DFT results

compound	space group	method	formation energy [eV/atom]
LiSc<sub>4</sub>B<sub>4</sub>O<sub>2</sub>N	P-3m1, trigonal	PBEsol	-1.78
AgPtAuO<sub>4</sub>	P2/m, monoclinic	r2SCAN	-0.35